- glassy C29N25H23Si23 (2.001 g/cc): r2SCAN+rVV10 (remark: a learned potential made the glass) calculated pressure -2.0 GPa
- glassy Si69H20N11 (2.355 g/cc): r2SCAN+rVV10 (remark: a learned potential made the glass) calculated pressure 3.7 GPa
- glassy Si63N27C10 (2.537 g/cc): r2SCAN+rVV10 (remark: a learned potential made the glass) calculated pressure -2.9 GPa
- glassy Si89C6N5 (2.272 g/cc): r2SCAN+rVV10 (remark: a learned potential made the glass) calculated pressure -3.2 GPa
- glassy C61H39 (1.629 g/cc): r2SCAN+rVV10 (remark: a learned potential made the glass) calculated pressure 2.6 GPa
- glassy Si62N38 (2.305 g/cc): r2SCAN+rVV10 (remark: a learned potential made the glass) calculated pressure -5.0 GPa
- glassy B58Si23N19 (2.611 g/cc): r2SCAN+rVV10 (remark: a learned potential made the glass) calculated pressure -0.4 GPa
- glassy B57N31H12 (2.640 g/cc): r2SCAN+rVV10 (remark: a learned potential made the glass) calculated pressure 4.3 GPa
- glassy Si68C22O10 (2.239 g/cc): r2SCAN+rVV10 (remark: a learned potential made the glass) calculated pressure -6.2 GPa
- glassy Si73N27 (2.443 g/cc): r2SCAN+rVV10 (remark: a learned potential made the glass) calculated pressure -1.8 GPa
- glassy C56B44 (2.501 g/cc): r2SCAN+rVV10 (remark: a learned potential made the glass) calculated pressure 1.6 GPa
- glassy C73H27 (2.521 g/cc): r2SCAN+rVV10 (remark: a learned potential made the glass; the glass is under strong stress) calculated pressure 15.5 GPa
- glassy B60N40 (2.518 g/cc): r2SCAN+rVV10 (remark: a learned potential made the glass) calculated pressure 2.2 GPa
- glassy Si52B42C6 (2.485 g/cc): r2SCAN+rVV10 (remark: a learned potential made the glass) calculated pressure 0.0 GPa
- glassy Si59N41 (2.867 g/cc): r2SCAN+rVV10 (remark: a learned potential made the glass) calculated pressure 1.3 GPa
- glassy H37B36Si27 (2.069 g/cc): r2SCAN+rVV10 (remark: a learned potential made the glass) calculated pressure 7.2 GPa